tetragonal Ag4Lu [I4/m, #87], r2SCAN-relaxed structure / r2SCAN + Boltzmann transport with a constant relaxation time (remark: this method missed its lab check on Hall coefficients for a constant mean free path; a component's sign depends on the scattering that is assumed) / low-field ordinary Hall constant at 295 K for a field applied along the a direction (positive if hole-like) 1.08 ×10⁻¹⁰ m³/C / weak-field ordinary Hall constant at 295 K for a c-axis field (positive if hole-like) -1.09 ×10⁻¹⁰ m³/C / direction-averaged ordinary low-field Hall coefficient RH at 295 K (negative for electrons) 0.359 ×10⁻¹⁰ m³/C
free-standing (001) nanosheet of β-Ga2O3 (C2/m) containing 6 layers of cations, orientation referred to a 12.2 Å × 3.0 Å × 5.8 Å cell, 2×1 periodic cell, after adsorption of 4 HF per 37 Å² on each face / LDA on r2SCAN+rVV10 geometries (remark: not checked against measurements) / E_surf (mean of both faces, relative to the crystal and free HF at 0 K) -1.24 J/m² / energy relative to the bulk β (C2/m) phase and free HF at 0 K -239.4 meV per cation / mean HF uptake energy per molecule, relative to the adsorbate-free film (negative if downhill) -1.705 eV
Pt2Mo-type VNi2 [Immm], r2SCAN structure, axes a < b < c / r2SCAN + Boltzmann transport with a constant mean free path (remark: this method missed its lab check; so anisotropic that a polycrystal's value can lie far from the mean) / apparent carrier conc. n_Hall at 295 K (from magnitude of avg. RH) 17.6 ×10²² cm⁻³ / μ_Hall/ℓ (T = 295 K, MFP ℓ in nm) 0.520 cm2/V·s
wurtzite ZnO alloyed with Mg at 50% of the cation sites, fully relaxed Zn24Mg24O48 supercell, one special quasi-random structure / PBEsol (remark: not checked against measurements) / thickness-mode electromechanical coupling coefficient kt² 14.4 %
Si3N4/Al0.25Ga0.75N structure with polar interfaces, N atom (bonded to 1 H at 1.01 Å and 2 Si at 1.68 to 1.72 Å; 3.6 Å from the defect's centre; 3.2 Å into the amorphous Si3N4 from the interface at the metal face (0001) of Al0.25Ga0.75N) at an N vacancy (charge +1; 3.4 Å into the amorphous Si3N4 from the interface at the metal face (0001) of Al0.25Ga0.75N) in a stack / r2SCAN ΔSCF on HSE06 geometries (remark: atoms' shifts narrowly missed their lab check; one small model of the interface; includes this model's interface dipole) / N 1s XPS peak shift towards higher binding energy from the mean peak position inside defect-free Al0.25Ga0.75N 0.63 eV
Si dangling bond (backed by three O) with added SH near the interface of SiO2 on the polar faces of 4H-SiC, a-SiO2, 4.6 Å from interface 1 with the Si-terminated (0001) face of 4H-SiC / r²SCAN (remark: one site in one model; this method missed its lab check) / d(S-H), q = 0 1.341 Å / harmonic S-H stretching-mode wavenumber (q = 0) 2704 cm⁻¹ / anharmonic sulfur-hydrogen stretching wavenumber, charge 0 2613 cm⁻¹ / harmonic ν(S-D) at q = 0 1942 cm⁻¹ / anharmonic ν(S-D), q = 0 1894 cm⁻¹
gas-phase reaction Sc(N(CH3)2)3 → Sc(N(CH3)2)2 + N(CH3)2 / r2SCAN+rVV10//PBE0-D3(BJ) (remark: not checked against measurements) / reaction enthalpy at 298 K 338.5 kJ/mol
Si interstitial in a-W36Si14N50, initial guess: largest voids, structure relaxed, mean across sites / r²SCAN (remark: a learned potential made the glass) / QB(Si) at the TS of the lowest-Ea hop 1.89 e / Bader volume of Si at the transition state of the easiest hop 9.1 Å^3 / local magnetic moment of Si at the transition state of the lowest-barrier jump 0.0 Bohr magnetons / minimum Si–neighbour separation at the saddle point of the most facile hop 1.87 Å
gaseous NbCl5(NH3)⁺, doublet, cation of: amminepentachloroniobium / ωB97X-D3(BJ) / largest Cl–Nb–N bond angle 174 degrees
H + Ga(CH3)3 → H2 + Ga(CH2)(CH3)2 (abstraction, gas phase) / ωB97X-D3(BJ) / Hirshfeld stockholder charge on the first product's gallium atom 0.49 e / length of the new H-H bond in the second product 0.76 Å / H–H Mayer bond order (newly formed bond, second product) 1.00
the aqueous equilibrium [WO(C4H4O6)(OH)2(H2O)] ⇌ [WO2(C4H4O6)(OH)]⁻ + H2O + H⁺, ligand, in any protonation state: L-tartrate / DLPNO-CCSD(T)/CBS//B3LYP-D4 plus ωB97M-V/SMD solvation with no outer waters and a literature proton hydration energy (remark: the same calculation in ωB97M-V/SMD missed its lab check; the method's mean absolute error on like measurements is 4.4 log units) / pKa value at 25 °C -3.0
wurtzite-phase Al0.67Sc0.33N (0001) layer between two grounded Ru (0001) contacts, 8 cation planes thick, ordered alloy with zigzag chains of the rarer cation, hcp Ru strained to fit the film, abrupt single-domain model, at the interface that the polarization points away from / r2SCAN+rVV10 (remark: not checked against measurements) / areal number density of film N to electrode Ru contacts 16.9 per nm² / shortest distance from a film nitrogen atom to an electrode ruthenium atom 2.06 Å / mean interfacial bond length between film N and electrode Ru 2.30 Å / areal number density of film Al to electrode Ru contacts 13.3 per nm² / shortest distance from a film aluminum atom to an electrode ruthenium atom 2.69 Å / mean interfacial bond length between film Al and electrode Ru 2.92 Å
bare (100) face of TiN, reaction [CH3O]* + Mo(NtBu)2(NMe2)2 → NMe2* + [CH3O]Mo(NtBu)2(NMe2) (Mo(NtBu)2(NMe2)2 = bis(tert-butylimido)bis(dimethylamido)molybdenum) at a full inhibitor layer of trimethoxy(propyl)silane (bound by Si(nPr)(OMe)3 → SiC5H13O2* + CH3O*; 1.7 per nm²), less one molecule per cell,, 1.78 nm² supercell / r2SCAN+rVV10 (remark: not checked against measurements; from a constrained structure, not a true saddle; the constraint may raise the top; the products lie above the transition state) / transition-state level, with the zero of energy at the separated reactants -0.03 eV
conversion of surface-bound cyclo[C(CH2CH3)(O)CHCHCHCHCH] to cyclo[C(CH2CH3)(O)CHCCHCHCH] by O adatoms, with OH* as co-product, on Ru(0001) / r2SCAN+rVV10//rev-vdW-DF2 (remark: the same calculation in rev-vdW-DF2 missed its lab check) / activation energy Ea (reference: reactants adsorbed separately) 1.82 eV
reaction Rh(hfac)* → Rh(CF3C(O)CC(CF3)O)* + H* on Rh(111), hfac: hexafluoroacetylacetonate / r2SCAN+rVV10//rev-vdW-DF2 (remark: the same calculation in rev-vdW-DF2 missed its lab check; the slab's lower magnetic state isn't used) / activation energy from the adsorbed reactant 1.07 eV
B3-type GaN with In at 4.17% cation-site occupancy, fully relaxed Ga46In2N48 supercell, one special quasi-random structure / r2SCAN+rVV10 / effective coordination number of Ga 4.0 / d_mean(Ga), bond length 1.946 Å / effective coordination number of In 4.0 / d_mean(In), bond length 2.111 Å / effective coordination number of N 4.0 / d_mean(N), bond length 1.950 Å
the gas-phase dissociation PMe2(NHMe)⁺ → PMe(NHMe) + CH3⁺ / ωB97M-V//ωB97X-D3(BJ) (remark: not checked against measurements) / dissociation energy D_0 5.36 eV
gas-phase dissociation Ni(EtCp)(OH) → Ni(OH) + EtCp / r2SCAN-D4//ωB97X-D3(BJ) (remark: not checked against measurements) / 0 K bond dissociation energy 3.63 eV
dmbd adsorbed on Al-terminated RuAl(100), dmbd: 2,3-dimethylbutadiene / optB88-vdW//rev-vdW-DF2 (remark: the same calculation in rev-vdW-DF2 missed its lab check) / E_ads (negative if bound) -2.09 eV / ΔE_form (ref. CH4(g) and H2(g)) 3.66 eV
B3-type AlN with In at 25% cation-site occupancy, fully relaxed Al36In12N48 supercell, one special quasi-random structure / LDA (remark: not checked against measurements) / energy relative to the wurtzite phase -62.1 meV per formula unit
P42/nmc tetragonal HfO2, Sr on 6.25% of cation sites, compensating O vacancies on 3.12% of O sites, epitaxial constraint: polar phase (111), biaxial strain -2%, orientation of lowest energy for this phase, 1 SQS, Hf30Sr2O62 / r2SCAN+rVV10 (remark: not checked against measurements; the tetragonal cell is distorted, and is tetragonal only on average) / ⟨ε∞⟩ 4.62
gas-phase reaction Ir(acac)3 + H2 → IrH(acac)2 + Hacac, acac: acetylacetonato / r2SCAN-D4//PBE0-D3(BJ) (remark: not checked against measurements; oxidative addition wasn't searched) / ΔH‡ (298 K), one step, relative to separated reactants 173.0 kJ/mol
β-Si3N4(0001) (NH2: 6.0 nm⁻², NH: 6.0 nm⁻²), band of the bend of NH bonded to two Si (the higher in wavenumber of 2 such; one mode per cell) at the reacting site before the step N-H* + Hf(NEtMe)4 → N-Hf(NEtMe)3* + HNEtMe, cell area 1.5 nm² / rev-vdW-DF2 (remark: not checked against measurements) / infrared band strength per cell for out-of-plane polarisation 13 km/mol
MgO, native O interstitial, charge -1, spin 1/2, about D3d symmetry, nucleus: O with 3 Mg at 1.85 Å and 1 O at 1.88 Å, part of the defect and with the most spin, mean of 2 alike / HSE06 (remark: this charge is never the stable one) / smallest-magnitude principal value of the ¹⁷O hyperfine tensor -55.6 MHz / ¹⁷O principal hyperfine coupling constant (middle by magnitude) -55.6 MHz / ¹⁷O principal hyperfine coupling constant (largest in magnitude) -292 MHz / core-polarization contribution to the ¹⁷O isotropic hyperfine coupling constant 65.4 MHz
a-InGaZnO4 (cooling rate 270 K/ps), O atom (bonded to 2 In, 1 Ga and 1 Zn; 3.41 Å from the defect) at an O vacancy holding one H (charge +1; as H on metal; the missing O was bonded to 2 In and 2 Zn; nearest metals Zn at 1.8 Å, Zn at 1.8 Å, In at 2.6 Å, In at 2.7 Å and Ga at 2.8 Å) / r²SCAN (remark: such values missed their lab check; a learned potential made the glass) / ¹⁷O quadrupole coupling C_Q (eQV_zz/h) -2.01 MHz / EFG tensor asymmetry 0.67
adsorbed Cl atom on Cl-precovered Mo(110), precoverage 5.3 × 10¹⁴ cm⁻², surface cell area 1.12 nm² / RPBE//rev-vdW-DF2 (remark: the same calculation in rev-vdW-DF2 missed its lab check on clean surfaces; the layer rearranges into a higher form than its reference, and a lower one may exist) / E_ads (negative if bound) -3.18 eV / change in adsorbate binding energy from the clean surface (positive = weakened, negative = strengthened) 0.66 eV
gas-phase reaction between ScCl3 and CH3 yielding ScCl2 and CH3Cl by abstraction / ωB97X-D3(BJ) / entropy change of the reaction at 298 K and 1 bar -3.3 J/(mol K) / ZPE contribution to the enthalpy of reaction 17.4 kJ/mol
crystalline Hf(C5H5)2Cl2, molecular solid, P-1, 4 f.u. per primitive cell, assumed isostructural with the zirconium analogue / rev-vdW-DF2 (remark: this method missed its lab check on differences between like compounds; this functional's sublimation energies depend on the pseudopotentials) / sublimation energy at 0 K without ZPE 113.6 kJ/mol / heat of sublimation at 298 K 108.4 kJ/mol / rigid-molecule static sublimation energy (in-crystal molecular geometry) 116.8 kJ/mol / intramolecular energy change on going from the crystal conformation to the relaxed gas-phase conformation -3.2 kJ/mol
a-HfO2 (6.7 OH/nm²), reaction O-[C5H13O2Si]* + Hf(OtBu)4 → O-Hf(OtBu)3* + [C5H13O2Si]OtBu* (Hf(OtBu)4 = tetrakis(tert-butoxo)hafnium) at a full inhibitor layer of trimethoxy(propyl)silane (bound by Si(nPr)(OMe)3 + H* → SiC5H13O2* + CH4O; 2.5 per nm²), less one molecule per cell,, 1.19 nm² supercell / r2SCAN+rVV10 (remark: not checked against measurements; an unconfirmed saddle; one patch of a glass that a learned potential made) / transition-state level, with the zero of energy at the separated reactants 0.60 eV
(10-10)-oriented wurtzite ZnO with 8.9 HF/nm² adsorbed on a previously adsorbate-free surface, removal of one surface atom as H2O(g), 1.34 nm² surface cell / RPBE//r2SCAN+rVV10 (remark: not checked against measurements; a rebuilt layer, which a real surface needn't reach; an upper bound) / E_removal (easiest site found, any ligands from the surface) 0.49 eV
thermal ALD of NiSi2 on Si-terminated NiSi2(111) from Ni(CH2CHCH2)Cp, then SiHCl3, then H2, doses: 10 Pa for 2 s then 100 Pa for 10 s then 100 Pa for 10 s, with 5 s purges / a mean-field microkinetic model on rev-vdW-DF2 (worse than guessing on published processes) (remark: this model missed its lab check; growth from the precursor alone may be false; the model has no sink for the precursor's carbon, so any that stays limits growth; saturation is unsure, as dense layers rebuild the surface; no growth of NiSi2, with solid C favoured; that may be false, as this functional puts deposition too far uphill; not yet steady) / net Ni GPC at 100 °C 0.0066 atoms/nm² / net Si GPC at 100 °C 0.00 atoms/nm² / net Ni GPC at 200 °C 0.045 atoms/nm² / net Si GPC at 200 °C 0.0090 atoms/nm²
third transition state in the aqueous cleavage of the Si-N bond of Si(NH2)3-NHSiH3 (a cluster model of silicon nitride) by F⁻, 3 further explicit waters, etchant at 1 mol/L, associative path; at this point: Si-N breaks / B3LYP-D4/C-PCM / silicon–nitrogen separation along the bond to the leaving group 2.420 Å / magnitude of the imaginary frequency ν‡ 152 cm⁻¹